| crystal | space group | case | functional | remark | result |
|---|---|---|---|---|---|
| TiZnGa2 | P4/mmm | (111) surface | r2SCAN+rVV10 | - | work function 4.63 eV |
| Al72HfLa23 | P-6m2 | - | r2SCAN meta-GGA | - | volume 22.1 Å³ per atom |
| Pr3S2Se | P-3m1 | - | r2SCAN+rVV10 | 4f moments left out | net moment 0.00 μB per atom |
| MoNi3 | Pmmn | - | r2SCAN meta-GGA | - | bulk modulus 256 GPa |